{"compound": "Ta replacing Si at the CoSi₂(111)/graphene-bilayer coincidence interface (Si-terminated CoSi₂)", "system": "substituting for Si 4.6 Å from the interface plane, one solute atom per 1.10 nm², matched at 3:7 surface cells, rotated by 10.9°, graphene strained by 0.1% and 0.1%", "method": "r2SCAN+rVV10", "remark": "not checked against measurements; an idealized interface, with no sites tried inside the graphene", "segregation energy from a substitutional site in bulk CoSi2 (negative if bound) [eV]": -0.27}
{"compound": "Be-substituted AlAs (F-43m, 1.56% Be occupancy on the Al site, 3.4×10²⁰ cm⁻³)", "system": "periodic dopants in charge state q = 0, undoped lattice parameters from r2SCAN, w/o SOC", "method": "TASK on r2SCAN geometries", "remark": "the same calculation in HSE06 missed its lab check", "calculated change in the band gap on doping (between the host-like band edges) [eV]": -0.024}
{"compound": "non-crystalline In-Ga oxide of metal composition In:Ga = 2:1", "system": "In atom (bonded to 6 O; 3.17 Å from the defect) at interstitial H (charge -1; as H on metal; nearest metals In at 1.8 Å, Ga at 2.5 Å, Ga at 2.8 Å, Ga at 2.9 Å and Ga at 3.0 Å)", "method": "HSE06 on r2SCAN geometries", "remark": "such values missed their lab check, which had only other elements; a learned potential made the glass; usually not the lowest form at this charge; includes a lasting rearrangement of the glass", "quadrupole coupling C_Q of ¹¹⁵In [MHz]": 165}
{"compound": "OH_ad on the molybdenum (321) facet already bearing Cp ligands at a surface density of 2.4 nm⁻²", "system": "A = 1.67 nm²", "method": "rev-vdW-DF2", "remark": "this method missed its lab check on clean surfaces; the layer rearranges into a lower form than its reference; the clean surface's cell may differ in width", "change in adsorption energy from the clean surface (positive if weaker) [eV]": 0.21}
{"compound": "SiO₂(101) (α-cristobalite, 4.9 single silanols/nm²)", "system": "band of the Si-O stretch of OH bonded to Si (mixed with the bend of OH bonded to Si; motion of the slab's own bonds; one mode per cell) at the reacting site before the step Hf-O-H* + Zr(NMe2)4 → Hf-O-Zr(NMe2)3* + HNMe2 (earlier: HfCl4 binds at O-H and loses Cl as HCl, then H2O replaces the grafted group's Cl with OH, releasing HCl (three times)), simulation cell of 1.6 nm²", "method": "PBEsol", "remark": "such values missed their lab check in r2SCAN+rVV10", "harmonic wavenumber [cm-1]": 940}
{"compound": "hexagonal La₂O₃(0001) dosed from the pristine state to 11.6 adsorbed HBr per nm²", "system": "removal of one surface atom as H2O(g), cell area 1.20 nm²", "method": "r2SCAN+rVV10", "remark": "not checked against measurements; a rebuilt layer, which a real surface needn't reach; an upper bound", "removal energy (at the easiest site found, with any ligands taken from the surface) [eV]": 1.37}
{"compound": "β-Si₃N₄ (101̄0) facet functionalized with NH₂ at 4.5/nm² and NH at 4.5/nm²", "system": "F atom (bonded to W; one of 6 alike) of intact adsorbed WF6, surface concentration Γ = 0.76 nm⁻²", "method": "r2SCAN ΔSCF on r2SCAN+rVV10 geometries", "remark": "not checked against measurements; a bond of the surface opens", "initial-state part of the F 1s shift (relative to F bonded to W in gaseous WF6) [eV]": -3.33}
{"compound": "wurtzite ZnS with 50% Mg on the cation sublattice", "system": "single-domain, fully relaxed Zn₂₄Mg₂₄S₄₈ supercell, one special quasi-random structure", "method": "LDA", "remark": "not checked against measurements", "elastic constant C11 [GPa]": 108, "elastic constant C12 [GPa]": 59, "elastic constant C13 [GPa]": 50, "elastic constant C33 [GPa]": 117, "elastic constant C44 [GPa]": 22}
{"compound": "polar o-phase (Pca21) Hf₀.₅Zr₀.₅O₂ (011) film with 8 layers of metal ions and vacuum on both sides", "system": "polar axis along c, alternating Hf and Zr planes, clean surfaces", "method": "PBEsol on r2SCAN+rVV10 geometries", "remark": "not checked against measurements; it may have no barrier to the lower form; only metastable", "vacuum level at the polarization's positive face minus that at its negative face [eV]": -1.59}
{"compound": "aqueous oxidation of the Si-Si bond of SiH(OH)₂-SiH₃ (a silicon cluster model) by peracetic acid with HF", "system": "multi-step oxidation pathway, 3 extra explicit waters, 1 mol L⁻¹ pre-associated etchant", "method": "ωB97M-V/C-PCM//B3LYP-D4", "remark": "this method missed its lab check; in ωB97M-V/SMD it lies below a neighboring minimum, so is no barrier from that side", "Gibbs energy of the first transition state relative to the separated reactants (Si-O forms and H transfer, 25 °C) [kJ/mol]": 64.3, "Gibbs energy of the second transition state relative to the separated reactants (H transfer, 25 °C) [kJ/mol]": 66.6}
{"compound": "non-crystalline In-Zn oxide of metal composition In:Zn = 1:5", "system": "Zn atom (bonded to 4 O; 3.75 Å from the defect) at interstitial H (charge -1; as H on metal; nearest metals In at 1.8 Å, Zn at 1.8 Å, Zn at 2.8 Å, Zn at 2.9 Å and Zn at 3.0 Å)", "method": "r²SCAN", "remark": "such values missed their lab check; a learned potential made the glass; usually not the lowest form at this charge", "quadrupole coupling C_Q of ⁶⁷Zn [MHz]": -20.6, "field-gradient asymmetry η": 0.83}
{"compound": "bare Pd(111) surface", "system": "ordered monolayer of the amine C10H6F17N (R-NH2 → RNH2*, R = 1H,1H,2H,2H-perfluorodecyl), 2.54 molecules/nm², 1 per cell", "method": "r2SCAN+rVV10 on rev-vdW-DF2 geometries", "remark": "this kind of calculation missed its lab check; r2SCAN+rVV10's magnetism here may be an artefact; such changes were mostly too negative", "change in work function on coating [eV]": -1.30}